Calculated properties

With DD-r²SCAN, we obtain for the O<sub>As</sub>–Sn<sub>Ga</sub> center in zinc-blende GaAs (No. 216) (lowest-energy configuration for each charge state) a V<sub>rel</sub> (q = 0) of -10.6 Å3, a slope of the defect formation energy versus biaxial strain in the (001) plane (tensile positive) for charge state 0 of 57 meV/%, a rate of change of the formation energy with uniaxial-stress tensile strain along [110], q = 0, lowest value over orientations of -25 meV/% and a dE_f/dε for uniaxial stress ∥ [110] (ε > 0 in tension, q = 0, max. over orientations) of 81 meV/%.
With rev-vdW-DF2, we obtain for the band of the skeletal bend at C bonded to two C, Co and N (mixed with the skeletal bend at CH bonded to two C and Co; the 2nd highest in wavenumber of 3 such; one mode per cell) at the reacting site after the step aniline → NHPh* + H* (aniline dissociates at a bond to H) on bare Co(0001) (0.8 nm² cell) (remark: such values missed their lab check in r2SCAN+rVV10; the product may have lower forms) a harmonic normal-mode frequency of 486 1/cm.